Computed values

A surface Ir atom (bonded to H and 9 Ir, and to Si of the adsorbate; 0.2 Å above the adsorbate-free surface's top heavy atom; one of 3 alike) beside reacted SiH3Cl (split into ClSi (on Ir) and 3 × H (on Ir)) on bare Ir(111) slab (surface concentration Γ = 0.98 nm⁻²) was studied in r²SCAN on r²SCAN+rVV10 geometries (remark: other products may be lower), where its ground-state Bader charge of Ir equals -0.42 e, its final-state Bader charge of Ir, including the core-hole charge equals -0.54 e and its full span of initial-state Ir 4f7/2 XPS shifts within the set of like atoms (highest − lowest) equals 0.17 eV.

Within DFT-r2SCAN, Ir on Os's site at the I2 stacking fault on (0001) in Os in P63/mmc is found to have a QTAIM charge of Ir in the site adjacent to the fault plane of -0.33 e, a nearest-neighbour distance of Ir at the site closest to the fault plane of 2.688 angstrom, a Q_Bader(Ir), far from the fault of -0.33 e, a nearest-neighbor distance of Ir far from the fault of 2.684 angstrom and a relaxation volume at a bulk-like site far from the fault plane of 0.2 Å³.

an excess Ir atom in non-crystalline HfO2 (charge +2 e, most stable site in each amorphous cell, cell-averaged) was studied in DFT-r2SCAN (remark: a learned potential made the glass), where its Bader charge of Ir equals 0.90 e and its net magnetic moment (spin) equals 1 μ_B.

one Ir atom adsorbed on 4% biaxially tensile-strained free-standing pristine monolayer h-BN (at the site where it adsorbs) was studied in r²SCAN+rVV10, where its Bader charge of Ir equals -0.02 e, its Hirshfeld-partitioned spin magnetization on Ir equals 0.98 μ_B, its net magnetic moment (spin) equals 1 μ_B, its closest Ir–N distance equals 2.02 angstrom and its closest Ir–B distance equals 2.31 angstrom.